## α-nickel monosulfide (P63/mmc, #194), +2.4% biaxial strain in the (0001) plane
MACE-MPA-0 (machine-learned potential) results
lowest optical phonon at the zone centre (negative if imaginary): 36.53 cm⁻¹

## PdNiSi4 (R-3m, #166)
DFT (PBEsol) results
volume: 14.5 Å³/atom

## In2Al2PAs3 (R3m, #160), -1.6% biaxial strain in the (11-20) plane
DFT (r2SCAN) results
volume: 19.7 Å³/atom

## NaLiTe (P4/nmm)
DFT (PBE) results
lowest optical phonon at the zone centre (negative if imaginary): 69.79 cm⁻¹
mean electronic relative permittivity: 5.201
long-wavelength refractive index (mean over directions): 2.281
birefringence (extraordinary less ordinary index): -0.055